crystal; space group; theory; remark; near-Fermi-level density of states (DOS, window half-width ≈ 0.4 eV) [states/eV per atom]
Pd3AgSe6; R3; DFT-PBEsol; doubtful; 0.449